First-principles data

compound & case & theory & remark & binding energy (positive if bound) relative to 2 separate atoms of interstitial F 6.0 Å into the orthorhombic Hf0.5Zr0.5O2 (Fermi level at the CBM of orthorhombic Hf0.5Zr0.5O2) [eV] \\
\hline
complex of one oxygen vacancy and 2 fluorine atoms near the interface of orthorhombic-phase Hf$_{0.5}$Zr$_{0.5}$O$_{2}$(100) on amorphous Al$_{2}$O$_{3}$ & 0.0 Å into the amorphous Al2O3 from interface 1 & hybrid DFT (HSE06) & one site in one model; not checked against measurements & 1.99 \\